Simulation summary

Formula, Space group, System, Theory, Remark, Result
pristine (001) facet of C54-type TiSi2, -, "N atom (bonded to 3 Si) of intact adsorbed trisilylamine, adsorbate coverage of 0.64 per nm²", r2SCAN on r2SCAN+rVV10 geometries, "the thin slab distorts; the surface is metastable, as it has a lower form; at best metastable, as a reacted form is lower; a bond of the surface opens", Bader charge on N in the ground state -2.30 e; q_Bader(N) with the core hole (hole charge included) -1.75 e; gain in QTAIM electron population of the adsorbate due to the core hole (exaggerates the charge transfer) 0.60
"(0001) surface of fluorinated α-Al2O3, 10.2 F atoms/nm²", -, "reaction AlBr3* → Al vacancy + AlBr3(g) at a top Al atom (originally bonded to 3 F and 3 O), after surface restructuring, in a cell of 1.37 nm²", RPBE//r2SCAN+rVV10, "not checked against measurements; a state may be metastable; the starting site has a lower form; the surface has many rebuilt forms, and lower ones may exist", ΔE_des of the etch product 2.10 eV
a-GaZnO (Ga:Zn = 1:2), -, "O atom (bonded to 1 Ga and 2 Zn; to 1 Ga and 3 Zn without the defect; 2.82 Å from the defect) at interstitial H (charge -1; as H on metal; nearest metals Ga at 1.5 Å, Zn at 2.2 Å, Zn at 2.3 Å, Zn at 2.9 Å and Zn at 3.4 Å)", r2SCAN, such values missed their lab check; a learned potential made the glass; usually not the lowest form at this charge, nuclear quadrupole coupling constant C_Q of ¹⁷O 4.56 MHz; EFG tensor asymmetry 0.17
bare Cu(111) surface, -, "reaction HfCp(NMe2)3 → C11H22HfN3* + H* (by C-H scission; HfCp(NMe2)3 = (cyclopentadienyl)tris(dimethylamido)hafnium) at a full inhibitor layer of 1-hexyne (bound by BuCCH → C6H9* + ½ H2; 6.1 per nm²), less one molecule per cell,, A = 1.48 nm², P = 10 Pa", transition-state theory on r2SCAN+rVV10, "not checked against measurements; a surface atom is drawn up, over an unknown barrier; from a constrained structure, not a true saddle; with estimated vibrations", Arrhenius activation energy for reaction from the adsorbed state (250 °C) 3.21 eV; log10(A / s⁻¹) for the reaction from the adsorbed state at 250 °C 12.7; log10(k/s⁻¹) from the adsorbed state at 250 °C -18.2; log10 of the probability of reaction per gas-surface collision at 250 °C -32.0
(01-12) surface of InF3, -, "ligand transfer F* + BCl3 → Cl* + BFCl2, which hands Cl to a top In atom (originally bonded to 6 F), 1.17 nm^2 surface supercell", transition-state theory on rev-vdW-DF2//r2SCAN+rVV10, r2SCAN+rVV10 missed its lab check on barriers; a lower path may exist; the saddle may be that of another motion, log10 of the reaction rate per free site (s⁻¹) from the gas at 1 Torr and 150 °C 3.8; log10 of the reaction rate per free site (s⁻¹) from the gas at 1 Torr and 250 °C 3.4; log10 of the reaction rate per free site (s⁻¹) from the gas at 1 Torr and 350 °C 3.2; log10 of the rate constant (s⁻¹) from the adsorbed state at 150 °C 11.6; log10 of the rate constant (s⁻¹) from the adsorbed state at 250 °C 11.9; log10 of the rate constant (s⁻¹) from the adsorbed state at 350 °C 12.1
the gas-phase dissociative electron attachment e⁻ + Ta(NtBu)(OH)2 → Ta(NtBu)(OH)⁻ + OH, -, -, r2SCAN-D4//ωB97X-D3(BJ), not checked against measurements, reaction threshold energy from thermochemistry at 0 K 4.73 eV
transition structure for formation of SnHCl3 and BH2Cl via gas-phase ligand exchange of SnCl4 with BH3, -, singlet PES, ωB97X-D3(BJ), -, Sn-Cl distance (breaking bond) 2.45 Å; Mayer bond order (MBO) of the Sn–Cl bond being broken 0.60; B-H distance (breaking bond) 1.26 Å; Mayer bond order (MBO) of the B–H bond being broken 0.69; r_Sn–H (forming bond) 2.05 Å; Sn–H Mayer bond order (forming bond) 0.27
stack of nitrided SiO2 on Si(001), -, at interface 1, r2SCAN, one small model of the interface; the same calculation in HSE06 missed its lab check, ΔEV = EV(Si) − EV(a-SiO2) 3.22 eV; electron barrier height from the Si CBM to the amorphous SiO2 CBM 2.38 eV
reaction NH2NH* → NH2* + NH* on β-Mo2N(001), -, -, non-spin-polarized r2SCAN+rVV10//rev-vdW-DF2, the same calculation in rev-vdW-DF2 missed its lab check; these minima needn't be the lowest, forward Eb with the local minimum just ahead of the TS on the path as initial state 0.666 eV; reverse activation energy relative to the adjacent product-side local minimum 1.849 eV
clean (100)-oriented MgO surface, -, "surface O atom (bonded to 4 Mg, and to Si of the adsorbate; 0.5 Å above the adsorbate-free surface's top heavy atom) beside reacted SiMe3Cl (split into C3H9Si (on O) and Cl (on Mg)), adsorbate coverage of 0.71 per nm²", r2SCAN ΔSCF on r2SCAN+rVV10 geometries, "its lab check passed, but had no case like this; other products may be lower", "EB(O 1s) (adsorbate-free surface E_vac = 0, calibrated to one experimental line) 535.87 eV; O 1s BE shift from the substrate signal 2.00 eV; initial-state component of the O 1s binding energy shift with respect to the substrate line 2.06 eV; final-state component of the O 1s CLS (referenced to the substrate line) -0.06 eV"
unsupported 2-cation-layer (111) slab cleaved from ferroelectric o-Hf0.5Zr0.5O2 (Pca21), -, "polar axis along c, alternating Hf and Zr planes, 4 H2O adsorbed on each surface and 1 H⁺ transferred from the positive to the negative surface per 45 Å² cell", PBEsol on r2SCAN+rVV10 geometries, not checked against measurements; some molecules are loosely bound and turn easily; sensitive to the arrangement of H, vacuum level difference between the polar faces (positive minus negative) 0.98 eV
AlN, P63mc, "ordered alloy with Ga on 1 of 2 Al sites, wurtzite structure, neutral AlGaN2 cell of symmetry P3m1, Ga fills whole (0001) planes, in shear on (10-10) along [-12-10], other stresses relaxed", RPBE, -, Cauchy shear stress τ under 1.4% shear deformation 1.57 GPa; Cauchy shear stress τ under 3.5% shear deformation 3.88 GPa; Cauchy shear stress τ under 7% shear deformation 7.57 GPa; Cauchy shear stress τ under 10.5% shear deformation 10.9 GPa; Cauchy shear stress τ under 14% shear deformation 13.8 GPa; Cauchy shear stress τ under 17.5% shear deformation 16.1 GPa
amorphous indium gallium zinc oxide with an atomic ratio of In:Ga:Zn = 2:1:1, -, "In atom (with a share of the trapped electrons; neighbours O at 2.16, 2.16, 2.24 and 2.48 Å; nearest metal In at 2.73 Å; 2.77 Å from the defect) at interstitial H (charge -1; as a hydroxyl; nearest metals In at 2.7 Å, In at 2.8 Å, In at 2.9 Å, Ga at 2.9 Å and Ga at 2.9 Å)", r2SCAN ΔSCF, "not checked against measurements; a learned potential made the glass; metals trap two of the electrons, and in HSE06 such forms are almost never as stable as charge +1; includes a lasting rearrangement of the glass; without the cell's charged background, about 0.2 eV higher per unit of positive charge", In 3d BE shift vs. mean In BE of the defect-free film -0.03 eV
clean Ru(0001) compared with amorphous TiO2 with an OH density of 4.1 nm⁻², -, "initial uptake of (1,3-cyclohexadiene)(p-cymene)ruthenium with no inhibitor, precursor supplied at 10 Pa", transition-state theory on r2SCAN+rVV10 (no better than guessing on published processes), "this method missed its lab check on sticking probabilities; first steps on ideal surfaces, not a film's selectivity; one patch of a glass that a learned potential made; this approach missed its lab check on selectivity; uptake on Ru(0001) may be too high; uptake on TiO2 may be too low", base-10 logarithm of the uptake rate on Ru(0001) relative to TiO2 at 150 °C 0.7
Mo_3 cluster on the clean RuAl(110) surface, -, "lowest-energy structure found, unreacted with the surface", PBEsol, the same calculation in r2SCAN+rVV10 missed its lab check, cluster binding energy per atom vs. separated adatoms on the surface (positive = bound) 0.19 eV; dissociation energy for loss of one atom as an isolated adatom 0.62 eV; energy per atom relative to the bulk metal 1.24 eV; average energy per atom needed to remove all atoms of the cluster from the surface to vacuum as free atoms 5.88 eV
amorphous indium gallium zinc oxide with an atomic ratio of In:Ga:Zn = 10:1:1, -, "O atom (neighbours In at 2.07 Å (which has 5 O), In at 2.19 Å (5 O), In at 2.29 Å (5 O), In at 2.43 Å (6 O); 3.05 Å from the defect) at an O vacancy holding one H (charge -1; as H on metal; the missing O was bonded to 4 In; nearest metals In at 1.7 Å, In at 1.9 Å, In at 2.2 Å, In at 3.1 Å and In at 3.7 Å)", r2SCAN ΔSCF, "not checked against measurements; a learned potential made the glass; it may ionize in a larger cell; metals trap two of the electrons, and in HSE06 such forms are almost never as stable as charge +1; without the cell's charged background, about 0.2 eV higher per unit of positive charge", O 1s BE shift vs. mean O BE of the defect-free film 0.13 eV